Simulation summary

Formula; Space group; System; Theory; Angle of the mode eigenvector to the crystallographic c axis at the defect's nitrogen atom [degrees]
wurtzite GaN; P63mc; B on Ga's site next to interstitial N, charge +2, Cs symmetry, local vibrational mode: the 9th highest of 11, in a phonon gap; r2SCAN; 9